DFT results

Task: estimate the DFT-PBEsol result for As1 Na6 P1 S8 (space group Pm).
Answer: bulk modulus B0 23 GPa

Task: estimate the hybrid DFT (HSE06) result for Nb1 Sb1 Si1 (space group P4/nmm).
Answer: bulk modulus B0 152 GPa

Q: What does PET-OMat-S (machine-learned potential) give for Ag2 B1 Ga1 S1 Se3 (space group P1)?
A: The bulk modulus B0 is 58 GPa.

Task: estimate the DFT-PBEsol result for Ni5 V1 (space group F-43m).
Answer: bulk modulus B0 231 GPa